| Crystal | Case | Functional | Remark | Result |
|---|---|---|---|---|
| H adsorbed on Ti(0001) | H areal density 1.9 nm⁻², minimum-energy site | r²SCAN+rVV10 on rescaled rev-vdW-DF2 geometries | the same calculation in rev-vdW-DF2 missed its lab check on pure metals; magnetic, but relaxed without spin | ΔE_ads for ½ H2(g) + * → H* (negative if exothermic) -1.26 eV |
| one CH4 molecule on free-standing monolayer h-BN with a triangular 16-atom hole (ten B and six N) whose 12 rim atoms are replaced by O | the relaxed defect's two sides differ, and one is called the upper | RPBE-D3(0) on r²SCAN+rVV10 geometries | r2SCAN+rVV10 missed its lab check on the few such cases measured | ΔE_ads for physisorption on the top side, negative when bound -0.119 eV |
| atomic Si on the Ru(10-15) stepped surface | Si areal density 1.0 nm⁻², minimum-energy site | r²SCAN+rVV10 on rescaled rev-vdW-DF2 geometries | the same calculation in rev-vdW-DF2 missed its lab check on pure metals | E_ads(Si) referenced to Si(s), negative if exothermic -2.21 eV |
| O adsorbed on W(100) | O areal density 1.2 nm⁻², minimum-energy site | r²SCAN+rVV10 on rescaled rev-vdW-DF2 geometries | the same calculation in rev-vdW-DF2 missed its lab check on pure metals | adsorption energy of O relative to H2O(g) − H2(g) (negative = exothermic) -1.86 eV |
| one H2 molecule on free-standing graphene with a ten-atom hole (two fused rings) whose 8 rim atoms each carry one H | - | HSE06-D3(BJ) on r²SCAN+rVV10 geometries | r2SCAN+rVV10 missed its lab check on the few such cases measured | energy of physisorption (negative if energetically favourable) -0.073 eV |
| atomic fluorine on the (0001) surface of ferromagnetic cobalt | F areal density 2.1 nm⁻², minimum-energy site | BEEF-vdW on rescaled rev-vdW-DF2 geometries | the same calculation in rev-vdW-DF2 missed its lab check on pure metals | E_ads(F) with μ_F = E(HF, g) − ½ E(H2, g), negative if exothermic -0.58 eV |
| clean (2×2)-reconstructed InAs(111)B surface | reaction GaCH3(g) → GaCH3* (adsorption of a growth species), surface cell area 1.92 nm² | r²SCAN+rVV10 | not checked against measurements; includes a rearrangement of the surface | energy change on adsorption ΔE -1.98 eV |
| atomic F on the Al-terminated θ-CuAl2(001) surface | F areal density 1.4 nm⁻², minimum-energy site | BEEF-vdW on rescaled rev-vdW-DF2 geometries | the same calculation in rev-vdW-DF2 missed its lab check on pure metals; not fully relaxed | E_ads(F) with μ_F = E(HF, g) − ½ E(H2, g), negative if exothermic -1.82 eV |
| one Kr atom on free-standing monolayer h-BN with a triangular 16-atom hole (ten B and six N) whose 12 rim atoms are replaced by O | two-sided asymmetry of the relaxed defect, with one side defined as upper | RPBE-D3(0) on r²SCAN+rVV10 geometries | r2SCAN+rVV10 missed its lab check on the few such cases measured | ΔE_ads for physisorption on the top side, negative when bound -0.101 eV |
| atomic Cl on the N-terminated ε-TaN(10-11) surface | Cl areal density 1.2 nm⁻², minimum-energy site | rev-vdW-DF2 | this method missed its lab check on pure metals | E_ads(Cl) with μ_Cl = E(HCl, g) − ½ E(H2, g), negative if exothermic -2.48 eV |
| clean AlAs(110) surface | reaction P2(g) → P2* (adsorption of a growth species), 1.36 nm² surface cell | rev-vdW-DF2//r²SCAN+rVV10 | not checked against measurements | adsorption energy, negative values indicate binding -1.16 eV |
| Si adsorbed on Pt(111) | Si areal density 2.1 nm⁻², minimum-energy site | rev-vdW-DF2 | this method missed its lab check on pure metals | E_ads(Si) referenced to Si(s), negative if exothermic -1.65 eV |
| clean GaP(110) surface | reaction As4(g) → As4* (adsorption of a growth species), 1.25 nm² surface cell | RPBE//r²SCAN+rVV10 | not checked against measurements | adsorption energy, negative values indicate binding 0.19 eV |
| one Ar atom on free-standing monolayer 1H-WS2 with a vacancy of one W and three of its S neighbours (cut from the upper face) | - | HSE06-D3(BJ) on r²SCAN+rVV10 geometries | r2SCAN+rVV10 missed its lab check on the few such cases measured; the defect has reconstructed, with an atom moved to another site | ΔE_ads for physisorption on the top side, negative when bound -0.194 eV; E(in-pore minimum) − E(sheet) − E(free gas) -0.183 eV |
| S adatom on the mixed Al/Co-terminated CoAl(110) surface | S areal density 1.5 nm⁻², minimum-energy site | r²SCAN+rVV10 on rescaled rev-vdW-DF2 geometries | the same calculation in rev-vdW-DF2 missed its lab check on pure metals; the slab may have a lower magnetic state | adsorption energy of S relative to H2S(g) − H2(g) (negative = exothermic) -2.14 eV |
| B adsorbed on Rh(100) | B areal density 1.7 nm⁻², minimum-energy site | rev-vdW-DF2 | this method missed its lab check on pure metals | binding energy of B to the surface with respect to gaseous BH3 minus 3/2 H2 (negative when exothermic) -2.33 eV |
| F adatom on the Si-terminated ZrSi2(021) surface | cell axes with c < a < b, F density 1.6 nm⁻², most stable configuration | RPBE on rescaled rev-vdW-DF2 geometries | the same calculation in rev-vdW-DF2 missed its lab check on pure metals | E_ads(F) with μ_F = E(HF, g) − ½ E(H2, g), negative if exothermic -1.15 eV |
| one Xe atom on free-standing monolayer h-BN with a 13-atom hole (the three rings about one B) whose 9 rim atoms each carry one H | - | rev-vdW-DF2 on r²SCAN+rVV10 geometries | r2SCAN+rVV10 missed its lab check on the few such cases measured | energy of physisorption (negative if energetically favourable) -0.181 eV |
| atomic B on the Ir(211) stepped surface | B areal density 1.4 nm⁻², minimum-energy site | BEEF-vdW on rescaled rev-vdW-DF2 geometries | the same calculation in rev-vdW-DF2 missed its lab check on pure metals | binding energy of B to the surface with respect to gaseous BH3 minus 3/2 H2 (negative when exothermic) -1.89 eV |
| one H2 molecule on free-standing monolayer 1H-MoS2 with two neighbouring S vacancies in the upper face | - | rev-vdW-DF2 on r²SCAN+rVV10 geometries | r2SCAN+rVV10 missed its lab check on the few such cases measured; the molecule can also react with the sheet | ΔE_ads for physisorption on the top side, negative when bound -0.066 eV |
| single helium atom on a pristine suspended single-layer 1H-MoTe2 membrane | - | rev-vdW-DF2 on r²SCAN+rVV10 geometries | r2SCAN+rVV10 missed its lab check on the few such cases measured | energy of physisorption (negative if energetically favourable) -0.020 eV; E(in-pore minimum) − E(sheet) − E(free gas) 3.39 eV |
| clean InSb(110) | reaction As4(g) → As4* (adsorption of a growth species), 1.80 nm² cell | r²SCAN+rVV10 | not checked against measurements | energy change on adsorption ΔE -0.80 eV |
| atomic Cl on the Ta(110) surface | 1.6 Cl atoms/nm², most stable site | RPBE on rescaled rev-vdW-DF2 geometries | the same calculation in rev-vdW-DF2 missed its lab check on pure metals | E_ads(Cl) with μ_Cl = E(HCl, g) − ½ E(H2, g), negative if exothermic -2.03 eV |
| atomic Cl on the TiN(100) surface | Cl areal density 1.4 nm⁻², minimum-energy site | BEEF-vdW on rescaled rev-vdW-DF2 geometries | the same calculation in rev-vdW-DF2 missed its lab check on pure metals | E_ads(Cl) with μ_Cl = E(HCl, g) − ½ E(H2, g), negative if exothermic -1.53 eV |